amorphous La40Hf33Al27 oxide
functional: DFT (r2SCAN)
remark: a learned potential made the glass
static dielectric constant: 19.153

glassy lanthanum hafnium oxynitride (La0.62Hf0.38O1.449N0.161)
functional: r²SCAN+rVV10
remark: a learned potential made the glass
density: 7.36 g/cm³

non-crystalline Fe0.67Si0.2Hf0.13
functional: DFT (r2SCAN)
remark: a learned potential made the glass; this method failed its lab check
vibrational thermal conductivity at 300 K: 0.62 W/(m K)

glassy indium-oxygen (40 at.% In and 60 at.% O), phosphorus dopant on an indium site (P_In), mean over sites, Fermi level at the valence band's top, against black P and tetragonal In
functional: DFT (r2SCAN)
remark: the same calculation in HSE06 failed its lab check; a learned potential made the glass
formation energy (charge +2): -4.78 eV